PET-MAD-S 1.6 (machine-learned potential) predicts that Ga$_{2}$AlAs$_{2}$Bi (space group I$\bar{4}$m2) (fixed Ga$_{2}$AlAs$_{2}$Sb cell) has a G$_{VRH}$ of 36.55 GPa, a Young's modulus E in the Hill approximation of 92.72 GPa, an elastic stiffness c11 of 119.5 GPa, an elastic stiffness c12 of 31.38 GPa, an elastic stiffness c13 of 50.83 GPa and an elastic stiffness c33 of 95.26 GPa.

DFT-r2SCAN predicts that FePtNi6 (space group P4/mmm) (+1.12% shear strain between [100] and [001]) has a magnetic moment of 0.97 μB/atom.

DFT-PBEsol gives TaNb$_{2}$N$_{3}$ (space group R32) (-3% biaxial strain in (0001), no Poisson relaxation) a nearest-neighbor distance averaged over all atoms of 2.175 Å, a shortest Nb nearest-neighbour distance of 2.177 Å and a maximum distance from Nb to its first-shell neighbors of 2.183 Å.

DFT-PBE gives CaSnTi$_{2}$O$_{6}$ (space group P4/mmm) (remark: without LO-TO splitting) an ω$_{max}$(Γ) of 737 cm⁻¹.